{"formula": "gaseous VCl3(NCO)", "case": "name: trichloro(isocyanato)vanadium", "xc": "binary-encounter-Bethe (BEB) theory on Hartree-Fock orbitals with an ωB97M-V threshold", "remark": "not checked against measurements; Hartree-Fock's electronic state may differ from DFT's", "maximum total electron-impact ionization cross section [Å²]": 15.1, "peak position of the electron-impact ionization cross section [eV]": 82}